Simulation summary

| formula | space group | functional | result |
|---|---|---|---|
| tetragonal Pd2 Pt1 Sn1 | No. 123 | r²SCAN | lattice constant a 3.991 Å; lattice constant c 4.043 Å; density 13.58 g/cm³; mean distance to the nearest neighbour 2.822 Å; shortest distance from Pd to its first shell of neighbours 2.822 Å; longest distance from Pd to its first shell of neighbours 2.841 Å |
| rhombohedral ordered Mg0.75Zn0.25S | No. 166 | r²SCAN | lattice constant a 3.657 Å; lattice constant c 35.78 Å; density 3.204 g/cm³; mean distance to the nearest neighbour 2.577 Å |